Calculated properties

## pyridine adsorbed on amorphous Al2O3 with 7.2 OH per nm², not dissociated, surface concentration 0.90E14 cm-2
RPA@PBEsol//r2SCAN+rVV10 results
remark: not checked against measurements; one small patch, and a learned potential made the glass; the surface is metastable, as it has a lower form
adsorption energy (negative if bound): -1.28 eV